DFT results

| Crystal | Space group | Case | Method | Remark | Result | experimental value |
|---|---|---|---|---|---|---|
| S$_2$V | - | 2D form, both in-plane lattice constants changed by +2.4% | PBEsol | doubtful | N(E) within ~0.2 eV of E$_F$ 0.726 states/eV per atom; highest spin magnetic moment among all atomic sites 0.231 Bohr magnetons; E$_{strain}$ 10.58 meV per atom | - |
| ZrNbC2 | P4/mmm | - | vdW-DF | - | N(E) within ~0.2 eV of E$_F$ 0.332 states/eV per atom; Fermi velocity averaged over the Fermi surface 6.405 10⁵ m/s; shear modulus (VRH average) 180.9 GPa; VRH-averaged elastic modulus E 435.2 GPa; elastic constant C$_{11}$ 471.2 GPa; elastic constant C$_{12}$ 150.1 GPa | Zr0.5Nb0.5C (alloy, Fm-3m): Young's modulus = 451 GPa (before irradiation) |
| N$_2$TiZr | No. 166 | in the ZrMoN$_2$ lattice | LDA (VWN) | - | N(E) within ~0.2 eV of E$_F$ 0.413 states/eV per atom; Fermi velocity averaged over the Fermi surface 6.314 10⁵ m/s | - |
| NTa | No. 194 | - | LDA (VWN) | - | N(E) within ~0.2 eV of E$_F$ 0.172 states/eV per atom; Fermi velocity averaged over the Fermi surface 4.382 10⁵ m/s | - |
| Ga$_8$KSc | No. 12 | - | optB88-vdW | doubtful | N(E) within ~0.2 eV of E$_F$ 0.297 states/eV per atom | - |
| GeNb$_2$Si$_5$V | No. 107 | under 9 GPa | r²SCAN | - | N(E) within ~0.2 eV of E$_F$ 0.311 states/eV per atom | - |
| S$_2$Se$_4$Sn$_2$V | No. 8 | (001) plane strained biaxially by +1.5% | PBE+D3(BJ) | - | N(E) within ~0.2 eV of E$_F$ 0.531 states/eV per atom; spin polarization near E$_F$ 60.98 %; highest spin magnetic moment among all atomic sites 1.167 Bohr magnetons; E$_{strain}$ 3.149 meV per atom; average of the two in-plane principal stresses (tension taken as positive) 1.496 GPa | - |
| CN$_4$Ti$_3$V$_2$ | No. 160 | under 6 GPa | RPBE | - | N(E) within ~0.2 eV of E$_F$ 0.480 states/eV per atom | - |
| HfMo$_2$TiW$_2$ | No. 44 | - | LAK | - | N(E) within ~0.2 eV of E$_F$ 0.415 states/eV per atom | - |
| Si$_4$TaTi | No. 22 | (010) in-plane biaxial strain of +2%, no out-of-plane cell relaxation | PBEsol | - | N(E) within ~0.2 eV of E$_F$ 0.278 states/eV per atom; E$_{strain}$ 16.68 meV per atom; average of the two in-plane principal stresses (tension taken as positive) 9.270 GPa | - |
| GeSiZr | No. 22 | - | r²SCAN | - | N(E) within ~0.2 eV of E$_F$ 0.314 states/eV per atom | - |
| beta-MnNi | - | - | PBE+SOC | - | N(E) within ~0.2 eV of E$_F$ 0.739 states/eV per atom; Fermi velocity averaged over the Fermi surface 2.942 10⁵ m/s; highest spin magnetic moment among all atomic sites 3.394 Bohr magnetons | - |
| AgCo$_2$Ni | No. 123 | - | LDA (VWN) | - | N(E) within ~0.2 eV of E$_F$ 1.518 states/eV per atom; Fermi velocity averaged over the Fermi surface 2.361 10⁵ m/s; spin polarization near E$_F$ -79.57 %; highest spin magnetic moment among all atomic sites 1.750 Bohr magnetons | - |
| Ga$_2$Ge$_2$Se$_5$ | No. 164 | - | WC | - | N(E) within ~0.2 eV of E$_F$ 0.187 states/eV per atom | - |
| AsPSiSn | No. 160 | - | r2SCAN+rVV10 | doubtful | N(E) within ~0.2 eV of E$_F$ 0.286 states/eV per atom | - |
| As$_5$Nb$_3$Ta$_2$ | No. 12 | under 12 GPa | WC | doubtful: the cells may differ in a second way, such as a distortion that only some of them made, so their differences needn't come from the stated change | N(E) within ~0.2 eV of E$_F$ 0.429 states/eV per atom | - |